Calculated properties

formula	space group	case	theory	remark	result	experiment
Au₃InSc₄	C2/m	-	PET-OMAD-S (machine-learned potential)	-	mean atomic volume 19.5 A^3/atom	-
Pt4In	-	(100) film, about 9 Å thick ({310} on the underlying cubic axes)	PBEsol	-	DOS within ~0.2 eV of E_F 0.910 states/eV per atom	-
AsGaIn₂P₂	P-3m1	-	PET-OMat-S (machine-learned potential)	-	ΔH_f 0.01 eV per atom	-
Bi₃InSSeTe₄	Cm	-	r2SCAN	doubtful: it includes the strain energy of another functional's geometry	energy of mixing ΔE_mix (reference states: In₄SSeTe₄ and Bi₄SSeTe₄, both in space group Cm) 13.94 meV atom⁻¹	-
Al₄Co₆CuNi	I4/mmm	-	LDA	doubtful: it includes the strain energy of another functional's geometry	ΔH_f -0.35 eV per atom	-
triclinic CuWO4	P-1	(100) surface, 4.6 Å film	PBEsol	not the ground state	magnetic moment 0.17 Bohr magnetons per atom	-
InRh₅Ta₄	P4/mmm	(110) face, 4.1 Å slab	WC	-	work function 4.09 eV	-
Se	Cmcm	-	PBEsol	-	lattice parameter along the a axis 12.27 Å; b-axis lattice constant 3.837 Å; lattice constant c 5.575 Å; density 5.994 g/cm³; average nearest-neighbor distance ⟨d_NN⟩ 2.597 Å; shortest interatomic distance 2.597 Å	Se (phase not stated): density = 4.79 g/cm³ (one of several solid forms)
AgBr₃Pb	Pm	neutral bromine vacancy defect (site 1 of 3), 35-atom supercell	LC-ωPBE	-	calculated ε(lowest unoccupied) − ε(highest occupied) 5.791 eV; net spin magnetization integrated over the cell 1 μ_B; maximum atom-resolved spin moment 0.166 μ_B	-
FeMnPt₂	Cmmm	-	HSE12s	-	mean atomic volume 15.2 A^3/atom	-
Sr2PdZn	R3m	-	r2SCAN+SOC	doubtful	average v_F 4.733 10⁵ m/s	-
Ir₂Si₂U	P4/nmm	-	r2SCAN	not the ground state	DOS within ~0.2 eV of E_F 0.656 states/eV per atom; spin polarization near the Fermi level 34.59 %; maximum atom-resolved spin moment 2.126 μ_B	ordered moment = 0.1 μB (CaBe2Ge2 type, for U, neutron diffraction)
Bi₃In₃Se₄Te₂	P1	-	MACE-MPA-0 (machine-learned potential)	-	G_VRH 10.59 GPa; Young's modulus (Voigt–Reuss–Hill average) 28.12 GPa; highest Γ-point phonon frequency of the simulation cell 145.0 cm-1; energy of mixing ΔE_mix (reference states: InBiTe₂ and InBiSe₂, both in space group R3m) 9.413 meV atom⁻¹; Hill-averaged Poisson ratio 0.328; longitudinal sound speed in the polycrystalline material 2.508 km/s	-
Al₃HfZr₁₂	P4/mmm	neutral zirconium vacancy defect (site 1 of 5), 32-atom supercell, referenced to the pure elements	r2SCAN	-	defect formation enthalpy ΔH_f 2.63 eV	-
BaS₃Sn	Pnma	(001) face, 14.5 Å slab	r2SCAN	-	conduction band minimum below the vacuum level 3.65 eV	-
Au₄Li₃	Immm	-	LDA	-	calculated E_gap 0.00 eV	-